Calculated properties

Calculations on HfCl4 on free-standing graphene (coverage 0.77 per nm², intact) with r²SCAN+rVV10 yield a shortest nonbonded Hf···C distance between adsorbate Hf and surface C of 4.08 Å and a largest change in Hf-Cl bond length on adsorption of 0.003 Å.